First-principles data

Task: estimate the PBEsol result for tetragonal Ti4Mn3Rh (P4/mmm).
Answer: density of states within about 0.4 eV of the Fermi level 0.859 states/eV per atom

Task: estimate the r2SCAN+rVV10 result for tetragonal InAlNSb (P-4m2).
Answer: density of states within about 0.4 eV of the Fermi level 0.247 states/eV per atom

Q: What does r2SCAN+rVV10 give for orthorhombic Ba2AgIrS4 (Amm2) ((2+2) SL)?
A: The density of states within about 0.4 eV of the Fermi level is 0.407 states/eV per atom.

Task: estimate the OFR2 result for Ti2Al3Pt3 (R-3m) (1 + 1 superlattice).
Answer: density of states within about 0.4 eV of the Fermi level 0.612 states/eV per atom